First-principles data

GeNbSb [#129], +1.5% uniaxial strain along [110]; GGA-PBEsol; mean strain normal to the load axis: -0.239 %
B$_7$P$_8$Sc [#25]; r²SCAN+D3(BJ); ΔH$_f$: 0.06 eV/atom
dhcp Pd [P63/mmc]; GGA-PBEsol (remark: without LO-TO splitting); maximum zone-center phonon frequency (no LO-TO splitting): 229 cm⁻¹
HLiS [#40], +2.25% shear strain between [001] and [010]; GGA-PBEsol; calculated bandgap energy: 3.23 eV
AsClMg$_2$ [#160]; GGA-PBEsol; a-axis length: 4.366 Å; c: 18.86 Å; mass density: 2.544 g cm⁻³; avg. NN distance r$_{NN}$: 2.531 Å; minimum distance from Cl to its nearest neighbors: 2.658 Å; longest Cl–neighbour distance in the first coordination sphere: 2.741 Å
GaIn$_2$P$_3$ [#156], +2% biaxial strain in the (0001) plane, other dimensions held; GGA-PBE; avg. NN distance r$_{NN}$: 2.508 Å; minimum distance from Ga to its nearest neighbors: 2.397 Å; longest Ga–neighbour distance in the first coordination sphere: 2.522 Å
ordered Si$_{0.5}$Ge$_{0.5}$ [#44]; GGA-PBE; calculated bandgap energy: 0.44 eV [observed: Si0.5Ge0.5 (alloy, amorphous): optical gap = 1.45 eV (film, hydrogenated a-Si,Ge:H, about 50 at.% Ge, glow discharge, Tauc plot)]
ReTaV [#74], +2% uniaxial strain along [001]; PET-MAD-S 1.6 (machine-learned potential); elastic strain energy: 2.852 meV per atom; uniaxial normal stress (compression negative): 3.151 GPa